Calculated properties

the gas-phase reaction Co(EtCp)2 → Co(EtCp) + EtCp by r²SCAN-D4//PBE0-D3(BJ) (remark: not checked against measurements; a ground state's spin is unsure) -> enthalpy of bond dissociation at 298 K 389.2 kJ mol⁻¹
amorphous oxide of Ga and Zn in the atomic ratio 2:1, O atom (neighbours Ga at 1.84 Å (which has 4 O), Zn at 1.96 Å (4 O), Zn at 2.05 Å (4 O); 5.2 Å from the defect) at an O vacancy (charge +1; the missing O was bonded to 3 Ga; nearest metals Ga at 1.5 Å, Ga at 2.2 Å, Ga at 2.6 Å, Zn at 3.3 Å and Ga at 3.3 Å) by HSE06 on r²SCAN geometries (remark: not checked against measurements; a learned potential made the glass; this form is never the stable one in HSE06) -> ¹⁷O isotropic hyperfine coupling constant -67.0 MHz, principal ¹⁷O hyperfine coupling constant of smallest magnitude -56.5 MHz, principal ¹⁷O hyperfine coupling constant of intermediate magnitude -56.7 MHz, largest-magnitude principal component of the oxygen-17 hyperfine interaction -87.9 MHz
reaction HfCl2(NH2)(g) + e⁻ → HfCl2(g) + NH2⁺(g) + 2e⁻ by r²SCAN-D4//ωB97X-D3(BJ) (remark: not checked against measurements) -> minimum energy thermochemically required for the reaction at 0 K 15.73 eV
gaseous BH2(vinyl), name: vinylborane by binary-encounter-Bethe (BEB) theory on Hartree-Fock orbitals with an ωB97M-V threshold (remark: not checked against measurements) -> Maxwellian electron-impact ionization rate coefficient at T_e = 2 eV 1.2e-16 m³/s, Maxwellian electron-impact ionization rate coefficient at T_e = 3 eV 1.2e-15 m³/s, Maxwellian electron-impact ionization rate coefficient at T_e = 5 eV 8.6e-15 m³/s, Maxwellian electron-impact ionization rate coefficient at T_e = 10 eV 4.8e-14 m³/s
Ru2Al3 (I4/mmm), 0.2 at.% excess Ru by PBEsol + transition-state theory with r²SCAN vibrations (remark: the same calculation in r2SCAN missed its lab check on diffusion in compounds; a lower path may exist; uses lower magnetic states in which it wasn't relaxed) -> activation energy for net-transport (non-tracer) diffusion of Al along the c axis at 300 °C 3.50 eV, lg D of Al parallel to c at 100 °C, mass-transport diffusivity rather than tracer diffusivity, D in cm² s⁻¹ -48.3, lg D of Al parallel to c at 300 °C, mass-transport diffusivity rather than tracer diffusivity, D in cm² s⁻¹ -31.8, lg D of Al parallel to c at 400 °C, mass-transport diffusivity rather than tracer diffusivity, D in cm² s⁻¹ -27.2
amorphous HfO2 on monolayer WSe2, Hf atom (bonded to 6 O at 1.98 to 2.32 Å; 4.9 Å into the amorphous HfO2 from the interface) in a stack by HSE06 ΔSCF on HSE06+D3(BJ) geometries (remark: atoms' shifts narrowly missed their lab check; one small model of the interface; the frozen core made Hf's shifts 21% too large in test molecules) -> Hf 4f XPS peak shift towards higher binding energy from the average position inside the amorphous HfO2 -0.34 eV
wurtzite AlN co-doped with Mg (8.33% of cation sites) and Ge (8.33% of cation sites), stress-free, one quasi-random Al40Mg4Ge4N48 cell, single domain by hybrid DFT (HSE06) (remark: the same calculation in r2SCAN+rVV10 missed its lab check) -> piezoelectric coefficient d33 5.4 pm/V, piezoelectric coefficient d31 -2.2 pm/V, piezoelectric coefficient d15 -2.9 pm/V, d33,f (clamped film, along c) 4.13 pm/V
H2* → 2 H* on I-precovered Rh(111) (6.0 I/nm²), 1.01 nm² cell by r²SCAN+rVV10//rev-vdW-DF2 (remark: the same calculation in rev-vdW-DF2 missed its lab check on clean surfaces' barriers; the slab's lower magnetic state isn't used) -> activation energy (E_a) relative to the adsorbed reactant state 0.03 eV, activation barrier for the back reaction starting from separately adsorbed products 0.40 eV, transition-state energy relative to the gas-phase reactant -0.43 eV, TS energy shift, covered minus clean surface, gas-referenced 0.21 eV
Si-C bond breaking by F⁻ in the water-solvated Si(OSiH3)3-CH3 cluster model of a low-dielectric-constant organosilicate, 3 further explicit waters, etchant at 1 mol/L, associative path by LC-ωPBE-D3(BJ)/SMD//B3LYP-D4 (remark: this method missed its lab check) -> G(reactant complex) − G(separated reactants) at 25 °C 46.7 kJ mol⁻¹, ΔG_TS1 relative to the sum of the isolated reactants (Si–F bond making, T = 25 °C) 67.6 kJ mol⁻¹, free energy ΔG of the reaction intermediate referenced to infinitely separated reactants (adduct, 25 °C) 57.3 kJ mol⁻¹, Gibbs energy of the second transition state relative to the separated reactants (Si-O forms, Si-C breaks and H transfer, 25 °C) 199.8 kJ/mol, Gibbs free energy change from the separated reactants to the product complex at 25 °C -46.7 kJ mol⁻¹
electron-impact fragmentation of Si(CF3)Cl gas into the positive ion SiCl⁺ and the negative ion CF3⁻ by ωB97M-V//ωB97X-D3(BJ) (remark: not checked against measurements) -> minimum energy thermochemically required for the reaction at 0 K 8.33 eV
amorphous In-Ga-Zn oxide (In:Ga:Zn = 2:1:2), O atom (of a hydroxyl; neighbours Zn at 1.94 Å (which has 4 O), Ga at 2.14 Å (5 O), In at 2.25 Å (4 O); H at 1.001 Å; 1.0 Å from the defect) at interstitial H (charge -1; as a hydroxyl; nearest metals Zn at 2.4 Å, Ga at 2.5 Å, Ga at 2.6 Å, In at 2.8 Å and Ga at 2.8 Å) by LAK ΔSCF on r²SCAN geometries (remark: a learned potential made the glass; the structure isn't a minimum in HSE06; it may ionize in a larger cell; metals trap two of the electrons, and in HSE06 such forms are almost never as stable as charge +1; includes a lasting rearrangement of the glass; without the cell's charged background, about 0.2 eV higher per unit of positive charge) -> O 1s core-level binding energy shift relative to the O average in the defect-free film 0.86 eV
reaction Ru(EtCp)2* + H* → Ru(EtCp)* + EtCpH* on Ru(0001), EtCpH: 1-ethylcyclopentadiene by harmonic transition-state theory on rev-vdW-DF2 (remark: this method missed its lab check on barriers; the path may rise further; only an estimate, as no saddle converged) -> log₁₀(k_1/s⁻¹), forward step, per site with θ = 1 for each adsorbed reactant, T = 200 °C -2.7, log₁₀(k_1/s⁻¹), forward step, per site with θ = 1 for each adsorbed reactant, T = 300 °C 0.0, log₁₀(k_1/s⁻¹), forward step, per site with θ = 1 for each adsorbed reactant, T = 400 °C 1.9, base-10 logarithm of the per-site reverse rate constant in s⁻¹ at 300 °C and unit coverages -12.9
2H-WS2 (P6_3/mmc), Cl interstitial (Cl_{i}), with the pure elements as reservoirs by r²SCAN+rVV10 with HSE06 band edges (remark: a lower state may be missing; not converged with the cell's size; not checked against measurements) -> defect formation energy E^f for a mid-gap Fermi level 2.53 eV, thermodynamically stable charge state at E_F = E_VBM + E_g/2 -1 e
diamond-cubic Ge (Fd-3m), N on Ge's site next to Sn on Ge's site, at the measured lattice, charge -1, atom: Sn with 1 N at 2.14 Å and 3 Ge at 2.66 Å, part of the defect by DFT (r2SCAN) -> net Bader charge on Sn in the ground state 0.78 e
a-Si3N4 surface bearing 4.3 NH2 groups and 4.3 NH groups per nm², reaction Ru(dmbd)(CO)3 → Ru(dmbd)(CO)2* + CO (Ru(dmbd)(CO)3 = tricarbonyl(2,3-dimethylbutadiene)ruthenium) at a full inhibitor layer of butanal (bound by butanal → C4H8O*; 0.9 per nm²), 1.16 nm² cell by optB88-vdW//r²SCAN+rVV10 (remark: not checked against measurements; a spectator ligand has slipped on or left its metal; its edge-sharing tetrahedra may be unusually reactive; one patch of a glass that a learned potential made; the slab has a lower form) -> reaction energy including product desorption, relative to the separated reactants 1.12 eV
second intermediate in the aqueous cleavage of the Si-O bond of Si(OH)3-OH by water, 3 further explicit waters, in pure water, associative path; at this point: adduct by B3LYP-D4/C-PCM -> Si-O bond distance (bond to the leaving group) 1.720 Å